formula & space group & case & theory & remark & result \\
\hline
Co on Mo's site beside a vacancy of Te in free-standing monolayer 2H-MoTe2 & - & - & r2SCAN+rVV10 & not checked against measurements & pairing energy (positive means attraction) for neutral defects 1.52 eV \\
GaN:Mg,Zr (16.7 and 16.7 cat%, respectively), layered hexagonal structure with the layers fixed flat & - & on a wurtzite-phase (0001) template at +2% epitaxial strain, single quasirandom Ga$_{32}$Mg$_{8}$Zr$_{8}$N$_{48}$ supercell & r2SCAN+rVV10 & - & ECN of Ga 3.4; average bond distance of Ga to its bonded neighbors 1.920 Å; ECN of Mg 3.9; average bond distance of Mg to its bonded neighbors 2.053 Å; ECN of Zr 4.2; average bond distance of Zr to its bonded neighbors 2.076 Å \\
amorphous mixed oxide of indium, gallium and zinc in the atomic proportions 1:1:4 & - & Zn atom (bonded to 4 O; 2.29 Å from the defect) at an O vacancy (charge +2; the missing O was bonded to 1 Ga and 3 Zn; nearest metals Ga at 1.8 Å, Zn at 2.0 Å, Zn at 2.3 Å, Zn at 2.5 Å and Ga at 2.9 Å) & r²SCAN & not checked against measurements; a learned potential made the glass; without the cell's charged background, about 0.2 eV higher per unit of positive charge; with the core hole its sign may differ & initial-state Zn 1s core-level shift (CLS) from the mean Zn binding energy in the defect-free film 0.39 eV; defect-induced initial-state shift in the Zn 1s binding energy of the same atom 0.35 eV \\
diffusion of subsurface B toward the Cu(100) surface & - & 1.7 B atoms/nm², from the lowest-energy site at a depth of 2.15–4.3 Å to the lowest-energy site within 2.15 Å below the surface & RPBE + harmonic transition-state theory on rescaled rev-vdW-DF2 geometries and vibrations & not checked against measurements; a whole plane shifted sideways, so it may depend on the slab's size & log₁₀[k(200 °C)/s⁻¹] 6.7; log₁₀[k(300 °C)/s⁻¹] 7.8; log₁₀[k(400 °C)/s⁻¹] 8.6 \\
the reaction CH3CH2OH* → CH3CHOH* + H* on Ru(0001) precovered with 1.3 cod per nm² & - & 1.59 nm² cell, cod: 1,5-cyclooctadiene & RPBE//rev-vdW-DF2 & not checked against measurements & surface reaction energy ΔE, each adsorbate in its own cell 0.16 eV \\
gas-phase abstraction Rh(EtCp)(cod) + CH3 → Rh(cyclo[C(CHCH3)CHCHCHCH])(cod) + CH4 & - & cod: 1,5-cyclooctadiene & PBE0-D3(BJ)//ωB97X-D3(BJ) & the same calculation in ωB97M-V missed its lab check on activation energies & activation enthalpy at 298 K relative to the separated reactants on the doublet surface 22.6 kJ/mol \\
NH$_{2}$/H-terminated Si(100)-(2×1) (one of each per dimer, all NH$_{2}$ on one side of the row) & - & etch step (*Si)2(*SiH)Si(NH2) + HBr(g) → (*Si)2SiBr(NH2) + *SiH2 (HBr breaking the Si-Si dimer bond), 1.18 nm² surface cell & rev-vdW-DF2//r2SCAN+rVV10 & r2SCAN+rVV10 missed its lab check on barriers; a higher saddle may lie on the way & relative TS energy (separated reactants = 0) 0.29 eV; reverse barrier 1.32 eV \\
rutile tin dioxide & #136 & O vacancy (VO), N↑ − N↓ equivalent to 1 μB at q = +1 and 0 μB at q = 0 & DD-r2SCAN & such barriers missed their lab check, and real ones can be far lower & Marcus electron-capture barrier, q = +1 0.00 eV; classical hole capture barrier at charge 0 from the configuration coordinate diagram 1.10 eV; Marcus activation energy for hole capture by the defect in charge state 0 1.40 eV \\
amorphous Ga-Zn oxide (Ga:Zn = 1:1) & - & O atom (neighbours Ga at 1.75 Å (which has 3 O), Zn at 1.89 Å (4 O), Zn at 1.91 Å (4 O); 3.47 Å from the defect) at an O vacancy (charge +2; the missing O was bonded to 2 Ga and 1 Zn; nearest metals Zn at 2.0 Å, Ga at 2.2 Å, Ga at 2.9 Å, Zn at 3.3 Å and Ga at 3.5 Å), 1 eV broadening, energy scale calibrated to ZnO's measured peak & r2SCAN with a full core hole & not checked against measurements; a learned potential made the glass & peak absorption cross section at the oxygen K edge (1st peak out of 4) 0.39 Mb; peak absorption cross section at the oxygen K edge (2nd peak out of 4) 1.25 Mb; O K-edge XANES peak cross-section (peak 3 of 4) 0.87 Mb; absolute height of the 4th of 4 oxygen K-edge XAS peaks 0.52 Mb \\
amorphous In-Ga-Zn oxide (In:Ga:Zn = 1:4:1) & - & O atom (bonded to 1 In and 2 Ga; 3.19 Å from the defect) at interstitial H (charge -1; as a hydroxyl; nearest metals Ga at 2.5 Å, Ga at 2.5 Å, Ga at 2.7 Å, Ga at 2.9 Å and Zn at 2.9 Å) & HSE06 on r2SCAN geometries & such values missed their lab check; a learned potential made the glass; metals trap two of the electrons, and in HSE06 such forms are almost never as stable as charge +1; includes a lasting rearrangement of the glass & C_Q (e²qQ/h) of ¹⁷O 5.55 MHz \\
amorphous mixed oxide of indium, gallium and zinc in the atomic proportions 4:1:1 & - & 48 In atoms, quenched, defect-free, sample ID 5 & LAK on r2SCAN geometries & such values missed their lab check, which had only other elements; a learned potential made the glass & ¹¹⁵In C_Q magnitude averaged over all sites 202 MHz; average absolute nuclear quadrupole coupling constant (C_Q) of ¹¹⁵In for the 20 sites with 5-fold oxygen coordination 237 MHz; average absolute nuclear quadrupole coupling constant (C_Q) of ¹¹⁵In for the 28 sites with 6-fold oxygen coordination 177 MHz \\
N substituting for O, with H added, near the a-Al$_{2}$O$_{3}$/a-In$_{3}$GaZn$_{2}$O$_{8}$ interface & - & a-In$_{3}$GaZn$_{2}$O$_{8}$ side of interface 1, d = 0.1 Å & TASK & one site in one model; one charge is only metastable; the glass itself may hold the carrier; the passivant doesn't stay bonded at the defect; includes a wider rearrangement of the stack; its depth differs with its charge; the same calculation in HSE06 missed its lab check & ε(+4/+3) − E$_{VBM}$, a-In$_{3}$GaZn$_{2}$O$_{8}$ 2.38 eV \\
non-crystalline In-Zn oxide of metal composition In:Zn = 1:5 & - & O atom (bonded to 4 Zn; 2.87 Å from the defect) at interstitial H (charge -1; as H on metal; nearest metals Zn at 1.7 Å, Zn at 1.8 Å, Zn at 2.2 Å, Zn at 2.7 Å and Zn at 2.7 Å) & HSE06 on r2SCAN geometries & such values missed their lab check; a learned potential made the glass; usually not the lowest form at this charge & C_Q (e²qQ/h) of ¹⁷O 2.37 MHz \\
Si–N bond-breaking reaction between H$_{3}$PO$_{4}$ and Si(OH)$_{3}$-NH$_{2}$ (silicon nitride in the cluster approximation) under aqueous conditions & - & without additional explicit water molecules, etchant 1 mol L⁻¹, associative route & PBE0-D3(BJ)/SMD//B3LYP-D4 & this method missed its lab check; the change with temperature is unreliable; ωB97M-V's Si-N barriers are far below those from measured etch rates & log10 of the Eyring rate constant per bond (s⁻¹) at 80 °C and 1 M etchant 9.5; log10 of the Eyring rate constant per bond (s⁻¹) at 160 °C and 1 M etchant 10.5 \\
(110) superlattice composed of the perovskites SrTiO$_{3}$ and SrZrO$_{3}$ & - & alternating 2 and 2 cation layers, stress-free, SG Pc (No. 7), pseudocubic a ≤ b, single-domain, T = 0 K, clamped lattice & LDA & the same calculation in r2SCAN+rVV10 missed its lab check; the cell is polar, so this may be a frozen ferroelectric's response; omits the quantum motion that keeps real SrTiO3 non-polar & lowest principal static k-value 32.4; intermediate principal component of the diagonalized static dielectric tensor 57.8; largest principal static dielectric constant 72.5 \\
amorphous In-Ga-Zn oxide (In:Ga:Zn = 3:1:1) & - & O atom (bonded to 3 In and 1 Zn; 2.92 Å from the defect) at interstitial H (charge -1; as H on metal; nearest metals In at 1.9 Å, In at 2.2 Å, Ga at 2.8 Å, Zn at 2.9 Å and In at 2.9 Å) & r²SCAN & such values missed their lab check; a learned potential made the glass; usually not the lowest form at this charge & C_Q (e²qQ/h) of ¹⁷O -2.20 MHz; asymmetry parameter of the nuclear quadrupole interaction 0.43 \\
Si$_{2}$N$_{2}$O (disilicon dinitride oxide) & #36 & Ni substituting for Si (NiSi), N↑ − N↓ equivalent to 5 μB at q = +1 and 4 μB at q = 0 & HSE06 & the spin is unsure & E(+/0) - E$_{VBM}$ 0.42 eV; E$_{CBM}$ - E(+/0) 6.18 eV \\
the second transition state in the aqueous oxidation of the Si-C bond of Si(OH)F2-CH2SiH3 (a cluster model of SiC or SiCO) by H2O2 with F⁻ & - & 3 further explicit waters, etchant at 1 mol/L, its parts already together, multistep oxidation; at this point: Si-O forms and 3 H transfers & B3LYP-D4/C-PCM & - & r(Si–C_leaving) 1.924 Å; modulus of the imaginary frequency ω$_{i}$ 777 cm⁻¹; silicon–oxygen separation along the forming bond 1.874 Å; angle between the forming bond and the leaving-group bond 87 deg \\
PtAl2 & Fm-3m & Zr on Pt's site, rich limits set by the pure elements or spontaneous vacancies, ignoring other compounds & RPBE on r2SCAN geometries & not checked against measurements & Zr impurity formation energy in the Pt-rich limit, referenced to bulk Zr 4.21 eV; Zr impurity formation energy in the Al-rich limit, referenced to bulk Zr 1.57 eV \\
TaN(001)/amorphous Al$_{2}$O$_{3}$/TaN(001) with an excess of 4.8 O atoms nm⁻² & - & Al atom (bonded to 5 O at 1.75 to 1.99 Å; bonded to the added O; 3.8 Å into the amorphous Al2O3 from the electrode's outer plane) at interstitial O (2.0 Å into the amorphous Al2O3 from the electrode's outer plane) in a stack & r²SCAN & one small model of the interface; the stack has a lower, rebuilt form; includes a wider rearrangement of the stack; atoms move off their sites & Bader partial charge q of aluminum (ground state) 2.60 e; occupancy gain of the atom carrying the core hole (states within about ±1 eV of E$_{F}$) 0.00 \\
clean (010) face of β-Ga$_{2}$O$_{3}$ & - & reaction NH3 → NH2* + H* (dissociative adsorption), 1.37 nm² surface cell & transition-state theory on HSE06-D3(BJ)//r2SCAN+rVV10 & r2SCAN+rVV10 missed its lab check on barriers & log k (base 10, s⁻¹) referenced to the adsorbed state, T = 100 °C 3.6; log k (base 10, s⁻¹) referenced to the adsorbed state, T = 200 °C 5.4; log k (base 10, s⁻¹) referenced to the adsorbed state, T = 300 °C 6.7; log k (base 10, s⁻¹) referenced to the adsorbed state, T = 400 °C 7.5 \\
CH$_{2}$CH$_{2}$OH(ad) on a Rh(111) slab preloaded with 1.9 C5H4Et groups per nm² & - & surface cell area 1.57 nm² & RPBE//rev-vdW-DF2 & the same calculation in rev-vdW-DF2 missed its lab check on clean surfaces & E$_{f}$ [CH$_{4}$(g)/H$_{2}$O(g)/H$_{2}$(g) reference] 2.67 eV \\
ligand-exchange intermediate for Co(CH$_{2}$CHCH$_{2}$)(CO)$_{3}$(g) + Al(CH$_{3}$)$_{3}$(g) → Co(CH$_{3}$)(CO)$_{3}$(g) + Al(CH$_{2}$CHCH$_{2}$)(CH$_{3}$)$_{2}$(g) & - & 2S+1 = 1, both reactant-side and product-side bonds present & PW6B95-D3(BJ)//ωB97X-D3(BJ) & not checked against measurements & relative enthalpy at 298 K (vs. separated reactants) 43.7 kJ/mol \\
amorphous mixed oxide of indium, gallium and zinc in the atomic proportions 2:3:1 & - & Ga atom (bonded to 4 O at 1.83 to 1.95 Å), quenched, defect-free, sample ID 6 & LAK on r2SCAN geometries & such values missed their lab check; a learned potential made the glass & quadrupole interaction constant C_Q of the ⁷¹Ga nucleus 20.6 MHz \\